DFT results

## orthorhombic NiLa2N2 (space group Fmmm, no. 69)
r²SCAN results
a: 5.309 Å
lattice parameter b: 5.310 Å
unit-cell parameter c: 12.06 Å
mass density: 7.123 g/cm3
average nearest-neighbor distance ⟨dNN⟩: 2.081 Å
mean Ni–neighbor distance (2 nearest neighbors): 1.875 Å